First-principles data

Compound; Space group; Case; Method; Remark; Result
CuBaSi; P6_3/mmc; -; rev-vdW-DF2; -; calculated E_gap 0.0 eV
Ti2ScO5; C2/c; -; DFT-PBEsol; -; net spin moment 0.0 μB per atom
FeNb8; Fmmm; -; r²SCAN+rVV10; -; "second-highest principal plasma energy divided by the highest 0.95; solar absorptivity of a planar surface 29 %; visible light transmittance of a film 10 nm thick 16 %; localized surface plasmon resonance quality factor −ε_1/ε_2 at 633 nm 0.41; 633 nm reflectivity 67 %; polarised reflectance contrast ΔR at 633 nm 2 points"
Pb2Pt3Te2; Pmmn; -; r²SCAN+rVV10; -; "plasma frequency ω_p along a 3.53 eV; Drude plasma frequency for E ∥ b 3.35 eV; c-axis plasma frequency 2.45 eV; largest principal plasma frequency 3.53 eV"
Gd2CCl; P63/mmc; -; DFT-r2SCAN; -; net spin moment 3.7 μB per atom
CdSc2N; Cmcm; -; DFT-r2SCAN; -; "calculated density 5.44 g/cm³; ΔE vs. competing phases 50 meV atom⁻¹; atomization energy per atom 4.69 eV per atom; electronic density of states at the Fermi level N(E_F) 0.49 per eV per atom"
ErAgTe2; P3m1; (01-11) surface; r²SCAN+rVV10; may be polar; surface energy γ 0.5 J m-2
AlGa2Mn3; P4/mmm; (100) surface; DFT-r2SCAN; -; surface energy γ 1.6 J m-2
BaAgS2O8; C2/m; -; HISS; -; "calculated HISS band gap 3.27 eV; calculated E_g^dir − E_g (HISS) 0.05 eV"
Mg3SeS2; P-3m1; -; DFT-r2SCAN; -; net spin moment 0.0 μB per atom
scheelite-type MoSrO4; -; -; r²SCAN+U; -; net spin moment 0.0 μB per atom
ZrV2O6; Cm; -; r²SCAN+U, with HSE06's ε∞; -; top of the phonon spectrum at Γ with the LO–TO correction applied 941 cm⁻¹
GaMg2AgTe4; I-42m; -; DFT-HSE06; -; calculated smallest direct gap 2.13 eV
LiGaSi2Se6; Cc; -; HSEsol; -; "calculated smallest direct gap 3.07 eV; calculated SOC-corrected band gap 3.01 eV; calculated density 4.02 g/cm³; ΔE vs. competing phases 11 meV atom⁻¹"
Li3Mn2Cl8; P2/c; -; r²SCAN+U+rVV10; the magnetic order is undecided; net spin moment 0.0 μB per atom
PdAg5; Cmmm; (151) surface; DFT-r2SCAN; -; surface energy γ 1.1 J m-2
Nd2Er3Te6; C2/m; -; DFT-r2SCAN; -; "clean-limit coherence length (r2SCAN) 2984 nm; intrinsic London penetration depth calculated with r²SCAN 62 nm; λ⟨ω²⟩ (r2SCAN) 50 meV²; logarithmic average phonon frequency ω_log in r2SCAN 9.5 meV"
Be2TeSe; P-4m2; -; r²SCAN+rVV10; -; compression modulus 69 GPa
Sn4CoLa2; Amm2; (115) surface; DFT-r2SCAN; -; surface energy γ 0.9 J m-2
Ga5Y3O12; Ia-3d; -; r²SCANh; -; net spin moment 0.0 μB per atom
Cd2SiO4; Pnma; (100) surface; DFT-r2SCAN; -; surface energy γ 0.8 J m-2
TaAg3S4; P-43m; -; DFT-HSE06; -; calculated smallest direct gap 3.33 eV
brownmillerite In2Sr2O5; Ima2; -; DFT-r2SCAN; -; largest eigenvalue of κ_lat (r2SCAN, phonon BTE, T = 300 K) 2.61 W/(m K)
Sr6Nb7O21; R-3; -; r²SCAN+rVV10, for the best-conducting or the mean polarisation; -; first plasmon energy E_p (best-conducting or mean polarisation) 2.06 eV
Cd2GeSiP4; I-4; -; DFT-r2SCAN; -; largest eigenvalue of κ_lat (r2SCAN, phonon BTE, T = 300 K) 13.32 W/(m K)
ZnPdY; P-62m; (10-10) surface; DFT-r2SCAN; -; surface energy γ 1.3 J m-2
CoTi3Se6; R-3; -; DFT-r2SCAN; -; average C_abs/V of a small sphere in water (λ = 400–700 nm) 13.9 μm² per μm³
CdSr3O4; Pm-3m; -; DFT-r2SCAN; -; E_f -2.5 eV per atom
Cr6O11; P-1; -; DFT-HSE06; -; E_f -2.0 eV per atom
PtMn; P4/mmm; -; revTPSS; -; net spin moment 0.0 μB per atom
Ti3GeN2; P6_3/mmc; -; DFT-PBEsol; -; "phonon-limited resistivity along the most conductive direction at 300 K 34.29 uOhm cm; resistivity anisotropy ρ_max/ρ_min 1.19; phonon-limited electrical resistivity at 77 K from the Ziman formula 2.73 uOhm cm; temperature coefficient of resistivity (TCR) due to electron-phonon scattering at 300 K 0.446 % per K; Drude relaxation time at 300 K 10.3 fs; unscreened plasma energy ħω_p calculated with the PBEsol functional 3.62 eV"
W2Y2O9; P2_1/c; -; Boltzmann equation in the hybrid HSE06; -; "ratio of coherences' conductivity κ_C to total lattice thermal conductivity at 300 K (Boltzmann equation, HSE06) 24.00 %; avg. phonon linewidth/frequency (300 K, BTE, HSE06) 2.80 %"